According to DFT (PBEsol), the point defect Bᵢ⁰ in cubic Laves phase YAl₂ (24-atom supercell) has a density of states N(E) averaged over approximately E_F ± 0.4 eV of 0.423 states/eV per atom.
According to DFT (PBEsol), the point defect Ge_Si (next to 4 Co and 6 Ni) in orthorhombic CoNi₃Si₂ (Pmc2₁, orthorhombic) (1 out of 8) has a density of states N(E) averaged over approximately E_F ± 0.4 eV of 0.532 states/eV per atom.
At the MS2 level, a neutral Mg vacancy (next to 10 Mg and 2 Sb) in Mg14AgSb (P-6m2) (32-atom cell) shows a density of states N(E) averaged over approximately E_F ± 0.4 eV of 0.399 states/eV per atom.
According to DFT (PBEsol), rhombohedral PtCoFe₆ (R3̄m, rhombohedral) has a density of states N(E) averaged over approximately E_F ± 0.4 eV of 0.774 states/eV per atom, a spin polarization near E_F of -29.41 % and a maximum spin magnetic moment on a single atom of 2.741 μB.
According to DFT (PBE), rhombohedral Al₄HfZrC₅ (R3m, rhombohedral) has a density of states N(E) averaged over approximately E_F ± 0.4 eV of 0.154 states/eV per atom.
According to DFT (PBEsol), the point defect V_Ge⁰ (next to 3 C) in hexagonal Ge₃C (P6₃mc, hexagonal) (32-atom supercell) (remark: doubtful) has a density of states N(E) averaged over approximately E_F ± 0.4 eV of 0.205 states/eV per atom.
At the DFT (PBEsol) level, the point defect Lu_Sr in rhombohedral SrCu₄As₂ (R3̄m, rhombohedral) (1 out of 4) shows a density of states N(E) averaged over approximately E_F ± 0.4 eV of 0.221 states/eV per atom.
According to DFT (PBEsol), the point defect V_Pd⁰ in cubic MnPd₂Li (Fm3̄m, cubic) (32-atom supercell) has a density of states N(E) averaged over approximately E_F ± 0.4 eV of 0.345 states/eV per atom, a spin polarization near E_F of -12.65 %, a M_tot per cell of 35.93 μB and a maximum spin magnetic moment on a single atom of 3.868 μB.
At the rev-vdW-DF2 level, the point defect V_Mo⁰ in hexagonal NbMoS₂Se₂ (P6̄m2, hexagonal) (24-atom supercell) shows a density of states N(E) averaged over approximately E_F ± 0.4 eV of 0.712 states/eV per atom.
According to LAK, the point defect Nᵢ⁰ in orthorhombic W₂C (24-atom supercell) has a density of states N(E) averaged over approximately E_F ± 0.4 eV of 0.475 states/eV per atom.
At the DFT (r2SCAN) level, monoclinic Sb₄P₃Cl₃ (Pm, monoclinic) shows a density of states N(E) averaged over approximately E_F ± 0.4 eV of 0.117 states/eV per atom.
At the optB88-vdW level, the point defect Sc_La in 2H-LaBr₂ (1 out of 8) (remark: doubtful) shows a density of states N(E) averaged over approximately E_F ± 0.4 eV of 0.843 states/eV per atom.
At the DFT (PBEsol) level, the point defect V_Ta⁰ (site 1 of 2) in monoclinic ZrTa₄C₅ (C2/m, monoclinic) (30-atom supercell) shows a density of states N(E) averaged over approximately E_F ± 0.4 eV of 0.257 states/eV per atom.
According to DFT (PBEsol), the point defect P_N (next to 3 Hf and 3 Ti) in rhombohedral Hf₂Ti₂CN₃ (R3̄m, rhombohedral) (8.33% P doping) has a density of states N(E) averaged over approximately E_F ± 0.4 eV of 0.319 states/eV per atom.
According to vdW-DF, trigonal GaB₂As₃ (P3m1, trigonal) has a density of states N(E) averaged over approximately E_F ± 0.4 eV of 0.058 states/eV per atom.
According to DFT (r2SCAN), Cu substituting for Co (next to 4 Co, 4 Fe and 4 Ni) in MnFeCo3Ni3 (P-4m2) (16.7% Cu) has a density of states N(E) averaged over approximately E_F ± 0.4 eV of 0.689 states/eV per atom, a spin polarization near E_F of -51.76 %, a M_tot per cell of 25.21 μB and a maximum spin magnetic moment on a single atom of 3.472 μB.